Computed values

## B2 CuPd
GGA-PBEsol results
remark: doubtful
mean density of states in a window of roughly ±0.4 eV centred on E$_{F}$: 0.649 states/eV per atom